Calculated properties

[r2SCAN+rVV10] a 2-atom In cluster on monolayer 1T-PtSe2, lowest flat-lying form: smallest In-In separation within the cluster = 3.46 angstrom, nearest-neighbour distance to surface Se = 2.92 angstrom, Q_Bader of the cluster = 1.05 e, cluster net spin magnetic moment from Hirshfeld analysis = 0.2 Bohr magnetons, cluster–support adhesion energy, E_adh (gas-phase cluster fixed in the adsorbed geometry as reference, positive for binding) = 2.41 eV